First-principles data

r2SCAN meta-GGA run on N on O's site in amorphous InGaZnO4, charge 0, with N bonded to Ga at 1.87 Å, Ga at 1.89 Å, Zn at 1.93 Å (remark: a learned potential made the glass) finished: QTAIM charge of that N atom = -1.16 e